MgZr₂Ir₃ (No. 123), Ni_Ir (next to 6 Ir, 4 Mg and 4 Zr), 1 out of 12 / HSEsol / average DOS within approximately ±0.4 eV of the Fermi level: 0.392 states/eV per atom
Ti₆SiC₂N₂ (No. 12) / PET-MAD-S 1.6 (machine-learned potential) (remark: doubtful: the cell and its end members may not have kept one structure) / mixing energy relative to Ti₆C₃N₂ and Ti₆Si₃N₂ in the C2/m structure: 154.9 meV/atom
ScHf2Zn9 (C2/m), Ga substituting for Zn (site 2 of 3), 1 in 27 / DFT (r2SCAN) / average DOS within approximately ±0.4 eV of the Fermi level: 0.574 states/eV per atom
CaOBr (No. 12) / r2SCAN+D3(BJ) / formation energy per atom: -2.34 eV per atom